optB88-vdW//rev-vdW-DF2 run on reaction Al(acac)Cl2* → AlCl2* + acac* on Al-terminated θ-CuAl2(001), acac: acetylacetonate (remark: the same calculation in rev-vdW-DF2 missed its lab check; an adsorbate has partly split; DFT didn't follow the whole path) finished: activation energy from the adsorbed reactant = 1.07 eV
r²SCAN-D4/SMD//B3LYP-D4 with no outer waters run on the aqueous conversion of [MnF3(H2O)3] (octahedral, quintet) to [MnF3(H2O)2] (square pyramidal, quintet), balanced by liquid water (remark: not checked against measurements) finished: standard Gibbs energy change at 25 °C = 9.3 kJ mol⁻¹
HSE06 hybrid DFT run on Sn_Ga accompanied by added F near the interface of an a-SiO2 layer on a-InGaZnO4 (model #2), in the amorphous InGaZnO4, 6.3 Å away from interface 1 (remark: one site in one model; includes a wider rearrangement of the stack; not checked against measurements) finished: F binding energy relative to interstitial F 7.0 Å into a-InGaZnO4, positive if bound, EF at the VBM of a-InGaZnO4 = -2.39 eV, fluorine binding energy with respect to interstitial F 7.0 Å into amorphous InGaZnO4 (positive = bound), Fermi level in the middle of the amorphous InGaZnO4 band gap = 0.69 eV, binding energy relative to interstitial F 7.0 Å into amorphous InGaZnO4, bound positive, Fermi level at the amorphous InGaZnO4 conduction band edge = 0.69 eV
HSE06 hybrid DFT run on Si2N2O (Cmc21), pair made of a H interstitial and an O-on-N antisite, charge +1, spin 1/2, about C1 symmetry, nucleus: N with 3 Si at 1.69 to 1.75 Å, 2.53 Å from the atom with the most spin (remark: this charge is never the stable one) finished: isotropic hyperfine parameter A_iso of ¹⁴N = 7.04 MHz, ¹⁴N dipolar HFCC A_dip (A∥ = A_iso + 2A_dip) = 1.99 MHz, ¹⁴N nuclear quadrupole coupling constant = -2.31 MHz, η = 0.16, spin-up minus spin-down electron count in the atom's Voronoi cell = 0.032 electrons, s-orbital spin population in the atom's PAW sphere = 0.003 electrons
rev-vdW-DF2//r²SCAN+rVV10 run on clean Si(001)-(2×1) with one subsurface C atom just below the reaction site, reaction PH3(g) → PH2* + H* (dissociative adsorption) at the two atoms of one dimer (bare Si and bare Si), cell cross-section 2.36 nm² parallel to the surface (remark: not checked against measurements) finished: reaction energy relative to the separated reactants = -2.33 eV
r²SCAN+rVV10 run on MoF6 adsorbed on hydroxylated α-Al2O3(0001), with 15.3 bridging OH per nm², coverage 0.73 per nm², intact (remark: a bond of the surface opens) finished: d_min(Mo_ads-O_surf) = 1.95 Å, d_min(H···F) for O-H···F hydrogen bonds donated by the surface = 1.77 Å, largest Mo-F bond length change, adsorbed minus free molecule = 0.100 Å
r2SCAN meta-GGA run on wurtzite AlN (P63mc), substitutional Sr on the Al site, energetically preferred configuration in each charge state (remark: not checked against measurements) finished: trap level Et − Ev (0/+1) = 0.28 eV, linear pressure coefficient of ε(+1/0) − E_VBM = -2 meV/GPa, pressure coefficient of the (+1/0) transition level relative to the conduction band, as depth below the CBM = 44 meV/GPa
transition-state theory on r²SCAN+rVV10 run on amorphous SiO2 with 4.1 OH/nm², reaction O-H* + HfCp(OMe)3 → O-Hf(C5H5)(OMe)2* + MeOH (HfCp(OMe)3 = (cyclopentadienyl)trimethoxohafnium) at a full inhibitor layer of bis(dimethylamino)dimethylsilane (bound by SiMe2(NMe2)2 + H* → SiC4H12N* + C2H7N; 2.1 per nm²), lateral cell area 1.45 nm², under 10 Pa of gas (remark: not checked against measurements; one patch of a glass that a learned potential made; the slab has a lower form; with estimated vibrations) finished: Ea(from adsorbed state, 250 °C) in the Arrhenius rate law = 0.56 eV, log10 of the prefactor of the reaction from the adsorbed state in s⁻¹ at 250 °C = 8.3, log10(k/s⁻¹) from the adsorbed state at 250 °C = 3.0, log10(k_rev/s⁻¹) at 250 °C = 7.3, log10 γ (γ = reaction probability per collision) at 250 °C = -9.1
r²SCAN+rVV10 run on wurtzite AlN with 12.5% Sr and 12.5% Sn on the cation sublattice, relaxed lattice parameters and positions (zero stress), one Al36Sr6Sn6N48 SQS, no configurational averaging (remark: this method missed its lab check) finished: k_t² = 4.3 %
scalar-relativistic Hartree-Fock run on Na–Lu pair (neutral atoms, isolated), lowest electronic state found, unrestricted calculation (remark: unlike r2SCAN's) finished: twice the total spin projection (2S_z) at 1.3 Å = 2
HSE06 hybrid DFT run on Cl on P's site in free-standing monolayer phosphorene (remark: such sites, shapes and spins missed their lab check) finished: net magnetic moment from spin at q = 0 = 0.0 μ_B, nearest-neighbour Cl–P distance in charge state 0 = 2.06 Å, Bader net charge on chlorine in charge state 0 = -0.57 e, net magnetic moment from spin at q = -1 = 1 μ_B, nearest-neighbour Cl–P distance in charge state -1 = 2.18 Å, Bader net charge on chlorine in charge state -1 = -0.53 e
B3LYP-D4/C-PCM run on the second intermediate in the aqueous cleavage of the Ge-O bond of GeCl(OH)2-OGeH3 (a cluster model of GeO2) by HF, 3 further explicit waters, etchant at 1 mol/L, associative path; at this point: adduct finished: r(Ge–O_leaving) = 1.950 Å, new Ge–F bond length = 1.846 Å, ∠(new ligand–central atom–leaving group) = 177 deg